| Formula | Theory | Surface formation energy [J/m^2] | Clearing threshold in Δμ [eV] | Distance to the nearest phase boundary [eV] | Energy of the segregated relative to the unsegregated state [eV] |
|---|---|---|---|---|---|
| P solute in (001)-oriented Si (+3% strain) in contact with Al at Δμ = −1 eV | r2SCAN | 1.41 | -0.350 | 0.65 | -1.35 |